Simulation summary

B3P2N (P3m1); r²SCAN; calculated bandgap energy: 0.6 eV